Calculated properties

compound & symmetry & case & functional & result & measured \\
\hline
tetragonal Ba$_{2}$TiTaO$_{6}$ & P4/mmm, #123 & (100) biaxial strain, ε = +2% & DFT (PBE) & c 8.322 Å; D$_{calc}$ 7.167 g cm⁻³; nearest-neighbor distance averaged over all atoms 2.187 Å; minimum first-shell distance around Ba 2.809 Å; d$_{max}$ from Ba to its first coordination shell 3.024 Å; strain perpendicular to the (100) plane -1.132 % & - \\
zinc-blende GaP & F-43m & - & GW (G0W0 from PBE) & theoretical energy band gap 2.20 eV & band gap 2.26 eV (approximate) \\